Simulation summary

At the r2SCAN level, ordered Mg2PdGa0.5Al0.5 (P-6) shows a mean atomic volume of 17.9 Å³/atom.

According to BEEF-vdW, C7H3IN4 (P2_1) (at 3 GPa) has a calculated Eg of 2.25 eV.

According to r2SCAN, Cd2Mg4Se3Te3 (P3m1) has an elastic modulus C33 of 73.60 GPa, an elastic modulus C44 of 12.89 GPa, a ν_VRH of 0.344, a longitudinal acoustic velocity (polycrystalline average) of 3.864 km s⁻¹, a transverse elastic wave velocity in the polycrystal of 1.883 km s⁻¹ and an elastic Debye temperature θD of 201.6 K.

According to PET-MAD-S 1.6 (machine-learned potential), rutile tungsten dioxide (P4_2/mnm) has a G_Hill of 152.4 GPa, an E_Hill of 386.0 GPa, an elastic modulus C11 of 420.8 GPa, an elastic modulus C12 of 325.0 GPa, an elastic modulus C13 of 126.9 GPa and an elastic modulus C33 of 493.7 GPa.

At the PBEsol level, YWAs3 (P21/m) (remark: without LO-TO splitting) shows a top zone-centre optical mode of 295 1/cm.

According to CAM-B3LYP, Na2TlFeO4 (P2/m) has a calculated Eg of 5.52 eV.

At the PBEsol level, AgCu4NiSn2 (Pmm2) (-3% axial strain in the [010] direction) shows a mean atomic volume of 14.2 Å³/atom.

At the PBEsol+DMFT level, BaVNiP2 (I-4m2) (+2% biaxial (001) strain at constant perpendicular cell length) shows a calculated Eg of 0.00 eV.